a Pca2_1 ZrO2 (011) slab in vacuum (8 cation layers) (P ∥ c, 1 NH3(ads) per face, 38 Å² cell) was studied in r2SCAN+rVV10 (remark: not checked against measurements; it may have no barrier to the lower form; sensitive to the arrangement of H; only metastable), where its vacuum level difference between the polar faces (positive minus negative) equals -1.94 eV.
The reaction Zn (adatom) + Ga (top layer) → Zn (top layer) + Ga (adatom) (an adatom's exchange into the top layer) on clean GaN(11-20) (1.14 nm² cell) was studied in rev-vdW-DF2//r2SCAN+rVV10 (remark: not checked against measurements), where its forward activation energy equals 1.77 eV and its reverse barrier equals 1.49 eV.
Within RPBE on r2SCAN geometries, vacancy-mediated silver diffusion in TiN (Fm-3m, no. 225) (substitutional on the N site, paired with a N vacancy, chemical potentials limited by the elemental phases or spontaneous vacancy formation, competing compounds neglected) (remark: the same calculation in r2SCAN missed its lab check; diffusion in real samples may be far faster) is found to have an activation energy for diffusion including vacancy formation in the titanium-rich limit of 3.11 eV and an activation energy for diffusion including vacancy formation in the nitrogen-rich limit of 4.88 eV.
HBr on the clean wurtzite ZnO(10-10) surface (adsorbed as the whole molecule, 0.75 per square nanometre) was studied in ωB97M-V//r2SCAN+rVV10 (remark: not checked against measurements; at best metastable, as a reacted form is lower in r2SCAN+rVV10), where its Ead (negative values indicate attraction to the surface) equals -0.59 eV.
An interstitial palladium atom in rutile SnO2 was studied in r2SCAN with HSE06 band edges (remark: a lower state may be missing; less sure for a partly filled d or f shell; the host's gap may be too narrow), where its E(2+/+) - E_VBM equals 2.36 eV and its E_CBM - E(2+/+) equals 0.49 eV.
Within HSE06 ΔSCF on r2SCAN+rVV10 geometries, a C atom (in C3H7Cl2Si; bonded to 3 H and C) of reacted Si(nPr)Cl3 (split into C3H7Cl2Si (on Hf and O) and Cl (on Hf)) on hydroxylated (-111) face of monoclinic-phase HfO2 bearing 2.3 terminal and 2.3 bridging OH groups per square nanometer (θ = 0.76 nm⁻²) (remark: not checked against measurements; other products may be lower) is found to have a core-level C 1s binding-energy shift (relative to C bonded to 3 H and C in gaseous Si(nPr)Cl3) of -1.30 eV.
Within CCSD(T)//ωB97X-D3(BJ), the dissociation of MoHCl into MoCl and H in the gas phase (remark: not checked against measurements) is found to have a bond cleavage energy at 0 K of 2.45 eV.
gaseous InMe3 (name: trimethylindium (TMIn)) was studied in ωB97X-D3(BJ), where its distance from central In to ligand C equals 2.153 Å, its smallest ∠(C–In–C) equals 119 deg and its widest C–In–C angle equals 121 deg.
the surface reaction HF_ad → F_ad + H_ad on Mo(110) in the presence of 11.6 preadsorbed C per nm² (cell cross-section 1.12 nm^2) was studied in harmonic transition-state theory on rev-vdW-DF2 (remark: this method missed its lab check on clean surfaces' barriers; the layer has a lower arrangement that the search missed; the surface itself rearranges; counts from the reactant's rearranged layer; the search may have missed a lower arrangement of the layer; may include a further rebuilding of the surface; any barrier to entering the layer is left out), where its log10 of the reactive sticking coefficient at 300 °C, neglecting site blocking by the layer equals -0.5.
A phosphorus-for-silicon substitution in zircon-type HfSiO4 (overall spin moment 1 μB when the defect charge is 0, 0 μB when it is -1) was studied in r²SCAN (remark: one charge is never the lowest (negative U); it has rearranged away from the named sites), where its mass-weighted lattice relaxation ΔQ between the 0 and -1 charge states equals 7.53 amu^½ Å and its largest single-atom relaxation between charge states 0 and -1 equals 0.97 Å.
The reaction O-[C4H12NSi]* + MoO2Cl2 → O-MoOCl2(O[C4H12NSi])* at a full inhibitor layer of bis(dimethylamino)dimethylsilane (bound by SiMe2(NMe2)2 + H* → SiC4H12N* + C2H7N; 2.1 per nm²) on a-SiO2 slab with 4.1 surface OH per nm² (10 Pa gas pressure, 1.45 nm² cell) was studied in transition-state theory on HSE06-D3(BJ)//r2SCAN+rVV10 (remark: not checked against measurements; one patch of a glass that a learned potential made; the product can fall back, so it assumes a further step that takes 1 s; the slab has a lower form; with estimated vibrations), where its common logarithm of the net per-site reaction rate in s⁻¹ at 250 °C, competition from other reactions ignored equals -12.8, its common logarithm of the net per-site reaction rate in s⁻¹ at 400 °C, competition from other reactions ignored equals -11.3 and its common logarithm of the net per-site reaction rate in s⁻¹ at 550 °C, competition from other reactions ignored equals -11.7.
Within r²SCAN, diffusion of the Mo vacancy in bulk C11b MoSi2 (remark: not checked against measurements) is found to have a migration activation energy of 5.90 eV.